Simulation summary

[r2SCAN on r2SCAN+rVV10 geometries] densified amorphous SiO2, reaction Si-O + H2O → Si-OH + H-O of one molecule with one Si-O bond, at one 1.62 Å bond picked for a low transition state, with the attacked Si bonded to 4 O, and the leaving O to 2 Si at an angle of 138° to the bond (remark: the same calculation in r2SCAN+rVV10 missed its lab check on reaction energies; the glass is a bond-switching model): ΔEr with respect to the isolated gas molecule and the empty glass host (exothermic if < 0) = -0.57 eV
[r2SCAN+rVV10//rev-vdW-DF2] bond scission of adsorbed C₂H₂ that gives CHC* and H* on cobalt (0001) (remark: not checked against measurements): reaction energy relative to isolated adsorbed species, without coadsorbate interactions = 0.32 eV
[r2SCAN+rVV10//rev-vdW-DF2] reaction Al(MeCp)I* → Al(MeCp)* + I* on Al/Sc-terminated Al3Sc(111) (remark: this method puts whole depositions too far uphill; an adsorbate has partly split): reaction energy relative to isolated adsorbed species, without coadsorbate interactions = -0.33 eV
[optB88-vdW//rev-vdW-DF2] the reaction CCHCHCHC* → CHCHC* + CHC* on Ru(10-11) (remark: not checked against measurements): reaction energy relative to isolated adsorbed species, without coadsorbate interactions = 0.23 eV
[RPBE//rev-vdW-DF2] ring-opening step cyclo[C(O)CCHCHCHCCH₂CH₂]* -> CCHCHCHCCH₂CH₂CO* on the Rh(211) surface (remark: not checked against measurements): reaction energy relative to isolated adsorbed species, without coadsorbate interactions = -0.66 eV
[RPBE//rev-vdW-DF2] the reaction Co(CO)* → Co* + CO* on Co/Si-terminated CoSi(100) precovered with 13.7 Si per nm², 1.17 nm² cell (remark: this method puts whole depositions too far uphill; an adsorbed state may be short-lived): reaction energy relative to isolated adsorbed species, without coadsorbate interactions = 1.37 eV
[rev-vdW-DF2] CHCHCHCHCHCH₂CHC_ads → CHCHCHCHCHCHCHC_ads + H_ads on aluminum-terminated theta-phase CuAl₂(001) (remark: not checked against measurements): reaction energy relative to isolated adsorbed species, without coadsorbate interactions = 0.21 eV
[rev-vdW-DF2//r2SCAN+rVV10] β-Si3N4(0001) with 6.0 OH and 6.0 NH per nm², reaction O-H* + HfCp(NMe2)3 → O-Hf(C5H5)(NMe2)2* + HNMe2 (HfCp(NMe2)3 = (cyclopentadienyl)tris(dimethylamido)hafnium), 1.50 nm² cell (remark: not checked against measurements; the gaseous product is hardly bound there; the slab has a lower form): ΔEr for forming the adsorbed products from the non-interacting reactants = -1.24 eV